With PET-OMat-S+D3(BJ) (machine-learned potential), we obtain for BiSbNb₂Cl₁₆ [C2, No. 5] (+1% uniaxial strain along [010]) a V/N of 29.0 Å³/atom.